Within HISS, chlorine substituting for oxygen in amorphous InGaZnO₄ with a low density of 5.24 g/cm³ (average over sites) (remark: a learned potential made the glass; not checked against measurements) is found to have a reaction energy of filling the O vacancy (negative if favourable) (from ½Cl2, charge 0 when empty and +1 when filled, Fermi level at the conduction band minimum) of -2.13 eV and a reaction energy of filling the O vacancy (negative if favourable) (from ½Cl2, charge +2 when empty and +1 when filled, Fermi level at the conduction band minimum) of -3.15 eV.